Q: What does r²SCAN on HSE06 geometries give for the point defect V_C in cubic diamond (carbon) (charge +1, spin 1/2, about C2v symmetry, nucleus: C with 4 C at 1.54 to 1.56 Å, 2.42 Å from the atom with the most spin, mean of 4 alike)?
A: The net spin on the atom (in its Voronoi cell) is 0.030 electrons.

Q: What does r²SCAN with a full core hole give for an O atom (neighbours Ga at 1.84 Å (which has 4 O), Zn at 2.04 Å (5 O), In at 2.13 Å (6 O)) in InGaZnO4 (amorphous) (defect-free quenched configuration #8, spectral broadening 1 eV, measured ZnO peak used as the energy calibration standard) (remark: not checked against measurements; a learned potential made the glass)?
A: The peak cross-section of the O K-edge absorption (1st of 2 peaks) is 1.09 Mb and the peak cross-section of the O K-edge absorption (2nd of 2 peaks) is 0.69 Mb.